Calculated properties

Compound  System  Method  Remark  Molecular adsorption energy (negative if bound) [eV]
SiO2(101) (α-cristobalite, 4.9 surface Cl/nm²)  (dimethylamino)trimethylsilane adsorbed, simulation cell cross-section 1.63 nm²  r²SCAN+rVV10  not checked against measurements  -0.41
clean (110) surface of tungsten  MoO2Cl2 adsorbed on a full inhibitor layer of (dimethylamino)trimethylsilane (bound by SiMe3(NMe2) → SiC5H14N* + ½ H2; 2.0 per nm²), simulation cell cross-section 1.48 nm²  optB88-vdW//r²SCAN+rVV10  not checked against measurements  -1.69